Computed values

Within DFT-r2SCAN, rhombohedral Sr<sub>3</sub>Sc<sub>4</sub>O<sub>9</sub> [R3] is found to have a bulk modulus B of 136 GPa.